DFT (PBEsol) gives wurtzite BeO (P63mc) (+3% uniaxial strain along [11-20], other dimensions held) a mean distance to the nearest neighbour of 1.655 Å, a shortest distance from O to its first shell of neighbours of 1.655 Å and a longest distance from O to its first shell of neighbours of 1.671 Å.
DFT (PBE) gives InTl2LiF6 (#225) (under uniaxial strain of +2% in the [001] direction, other dimensions fixed) a mean distance to the nearest neighbour of 2.309 Å, a shortest distance from In to its first shell of neighbours of 2.122 Å and a longest distance from In to its first shell of neighbours of 2.123 Å.
DFT (PBE) gives Al12NbTa2Ti (#47) (sheared by +2.25% between the [010] and [001] axes) a mean distance to the nearest neighbour of 2.718 Å, a shortest distance from Ti to its first shell of neighbours of 2.707 Å and a longest distance from Ti to its first shell of neighbours of 2.921 Å.
DFT (PBEsol) predicts that NbTaTl2O6 (#123) (under uniaxial strain of +3% in the [110] direction, other dimensions fixed) has a mean distance to the nearest neighbour of 2.197 Å, a shortest distance from O to its first shell of neighbours of 2.016 Å and a longest distance from O to its first shell of neighbours of 2.048 Å.
DFT (PBE) predicts that Ti3Hf (#123) (sheared by +2.25% between the [110] and [001] axes) has a mean distance to the nearest neighbour of 2.901 Å, a shortest distance from Ti to its first shell of neighbours of 2.869 Å and a longest distance from Ti to its first shell of neighbours of 3.079 Å.
DFT (PBE) gives TiPbO2S (#123) (lattice parameters set to PbHfO2S values) a mean distance to the nearest neighbour of 2.342 Å and a mean distance from the Ti site to its 4 nearest neighbours of 2.064 Å.
DFT (PBEsol) predicts that GaInO3 (#148) ((0001) biaxial strain, ε_∥ = +1.6%, ε_⊥ = 0) has a mean distance to the nearest neighbour of 2.013 Å, a shortest distance from O to its first shell of neighbours of 1.983 Å and a longest distance from O to its first shell of neighbours of 2.296 Å.
DFT (PBEsol) gives a two-dimensional crystal of MoTaSe4 a mean distance to the nearest neighbour of 2.542 Å, a height between the outermost atoms of 3.338 Å, a lattice constant a of 3.352 Å, a lattice constant b of 5.814 Å and a mean distance from the Ta site to its 6 nearest neighbours of 2.566 Å.
r2SCAN meta-GGA predicts that AlGa4InSb6 (#8) ((001) biaxial strain, ε_∥ = +3%, ε_⊥ = 0) has a mean distance to the nearest neighbour of 2.716 Å, a shortest distance from Sb to its first shell of neighbours of 2.686 Å and a longest distance from Sb to its first shell of neighbours of 2.879 Å.
DFT (PBE) predicts that ZnCdMn2O4 (#123) (lattice parameters set to Mg2CdZnO4 values) has a mean distance to the nearest neighbour of 2.227 Å and a mean distance from the Mn site to its 6 nearest neighbours of 2.228 Å.
DFT (PBEsol) predicts that Ga5P2As2Sb (#8) ((001) biaxial strain, ε_∥ = +2%, ε_⊥ = 0) has a mean distance to the nearest neighbour of 2.432 Å, a shortest distance from P to its first shell of neighbours of 2.374 Å and a longest distance from P to its first shell of neighbours of 2.432 Å.
r2SCAN meta-GGA gives Ti4ZrN5 (#71) ((001) biaxial strain, ε_∥ = +2%, ε_⊥ = 0) a mean distance to the nearest neighbour of 2.153 Å, a shortest distance from N to its first shell of neighbours of 2.133 Å and a longest distance from N to its first shell of neighbours of 2.243 Å.
DFT (PBEsol) gives AlPtMo6 (#200) (under uniaxial strain of +2% in the [001] direction, other dimensions fixed) a mean distance to the nearest neighbour of 2.526 Å, a shortest distance from Mo to its first shell of neighbours of 2.424 Å and a longest distance from Mo to its first shell of neighbours of 3.070 Å.
DFT (PBE) predicts that Ti3Sb (Pm-3n) (-2.4% uniaxial strain along [001], other dimensions held) has a mean distance to the nearest neighbour of 2.644 Å, a shortest distance from Sb to its first shell of neighbours of 2.867 Å and a longest distance from Sb to its first shell of neighbours of 2.910 Å.
DFT (PBE) gives GeSi2O6 (#21) (lattice parameters set to SnSi2O6 values) a mean distance to the nearest neighbour of 1.676 Å and a mean distance from the Ge site to its 4 nearest neighbours of 1.792 Å.
rev-vdW-DF2 predicts that Zn2Ge3Pb3O8 (P4mm) (on the lattice of Zn2Ge3Sn3O8) has a mean distance to the nearest neighbour of 2.107 Å and a mean distance from the Pb site to its 4 nearest neighbours of 2.303 Å.
PBE+D3(BJ) predicts that ScB3N4 (#44) (lattice parameters set to AlB3N4 values) has a mean distance to the nearest neighbour of 1.530 Å and a mean distance from the Sc site to its 3 nearest neighbours of 1.960 Å.
DFT (PBE) predicts that Nb4TaTiN6 (#156) (sheared by +6.75% between the [0001] and [1-100] axes) has a mean distance to the nearest neighbour of 2.154 Å, a shortest distance from N to its first shell of neighbours of 2.075 Å and a longest distance from N to its first shell of neighbours of 2.412 Å.
PBE+D3(BJ) gives Be2PI (#156) (lattice parameters set to Be2AsI values) a mean distance to the nearest neighbour of 2.206 Å and a mean distance from the P site to its 4 nearest neighbours of 2.156 Å.
DFT (PBE) predicts that Sc5Si3 (#193) (lattice parameters set to Sc5Ge3 values) has a mean distance to the nearest neighbour of 2.775 Å and a mean distance from the Si site to its 11 nearest neighbours of 3.000 Å.
DFT (PBEsol) gives PbMg (#51) ((001) biaxial strain, ε_∥ = +3%, ε_⊥ = 0) a mean distance to the nearest neighbour of 3.232 Å, a shortest distance from Mg to its first shell of neighbours of 3.232 Å and a longest distance from Mg to its first shell of neighbours of 3.857 Å.
rev-vdW-DF2 gives 2H-MoTe2 (#194) ((0001) biaxial strain, ε_∥ = +2%, ε_⊥ = 0) a mean distance to the nearest neighbour of 2.746 Å, a shortest distance from Mo to its first shell of neighbours of 2.746 Å and a longest distance from Mo to its first shell of neighbours of 2.746 Å.
DFT (PBEsol) gives Ba2SrZr3O9 (Amm2) (on the lattice of Ba2SrTi3O9) a mean distance to the nearest neighbour of 2.114 Å and a mean distance from the Zr site to its 6 nearest neighbours of 1.981 Å.
DFT (PBEsol) predicts that Cu3Pt2Co3 (#99) ((001) biaxial strain, ε_∥ = -3%, ε_⊥ = 0) has a mean distance to the nearest neighbour of 2.470 Å, a shortest distance from Co to its first shell of neighbours of 2.421 Å and a longest distance from Co to its first shell of neighbours of 2.616 Å.
DFT (PBEsol) gives RbH2PO3Te (Cm) (on the lattice of KH2PO3Te) a mean distance to the nearest neighbour of 1.572 Å and a mean distance from the Rb site to its 4 nearest neighbours of 2.989 Å.
DFT (PBEsol) gives RuScBa2O6 (#166) (lattice parameters set to Ba2LaRuO6 values) a mean distance to the nearest neighbour of 2.239 Å and a mean distance from the Sc site to its 6 nearest neighbours of 2.228 Å.
DFT (PBEsol) gives CrCuS2 (#166) (under uniaxial strain of -3% in the [0001] direction, other dimensions fixed) a mean distance to the nearest neighbour of 2.140 Å, a shortest distance from S to its first shell of neighbours of 2.074 Å and a longest distance from S to its first shell of neighbours of 2.336 Å.
DFT (PBE) predicts that AgTi (#129) (lattice parameters set to TiCu values) has a mean distance to the nearest neighbour of 2.638 Å and a mean distance from the Ag site to its 9 nearest neighbours of 2.694 Å.
DFT (PBEsol) predicts that AgLuCs2I6 (#225) (sheared by +0.75% between the [110] and [001] axes) has a mean distance to the nearest neighbour of 3.186 Å, a shortest distance from Lu to its first shell of neighbours of 2.940 Å and a longest distance from Lu to its first shell of neighbours of 2.940 Å.
DFT (PBEsol) predicts that MnB2 (#191) ((0001) biaxial strain, ε_∥ = +2.25%, ε_⊥ = 0) has a mean distance to the nearest neighbour of 1.937 Å, a shortest distance from Mn to its first shell of neighbours of 2.282 Å and a longest distance from Mn to its first shell of neighbours of 2.282 Å.
DFT (PBEsol) predicts that TiNiAl4 (Amm2) (+3% shear strain between [100] and [001]) has a mean distance to the nearest neighbour of 2.564 Å, a shortest distance from Ti to its first shell of neighbours of 2.668 Å and a longest distance from Ti to its first shell of neighbours of 2.955 Å.
DFT (PBEsol) predicts that SnPb5S4Se2 (#1) ((001) biaxial strain, ε_∥ = +1%, ε_⊥ = 0) has a mean distance to the nearest neighbour of 2.915 Å.